Calculated properties

crystal	symmetry	case	theory	computed Eg [eV]	lab value
Zn₃Mg₂Se₄Te	No. 8	-	HSE06 hybrid DFT	1.53	-
AgAl3	P4/nmm	(100) surface, 5.7 Å film	HSE06 hybrid DFT	0.00	-
VMgGe	No. 129	(100) slab, 9.5 Å film	HSE06 hybrid DFT	0.00	-
SiGe	No. 91	-	GAM	0.64	Si0.5Ge0.5 (alloy, amorphous): optical gap 1.45 eV (film, hydrogenated a-Si,Ge:H, about 50 at.% Ge, glow discharge, Tauc plot)
BiSnAu₂	No. 59	(100) slab, 8.8 Å film	HISS+SOC	0.00	-
GaRhRuTa	No. 119	(100) slab, 10.3 Å film	HISS	0.00	-
calcium hexafluorotitanate	-	slab cut parallel to the (001) plane, about 8 Å thick, with H for the outermost F	HSE06 hybrid DFT	4.51	-
LiBaBi	P4/nmm	(100) surface, 14.9 Å film	HISS	1.28	-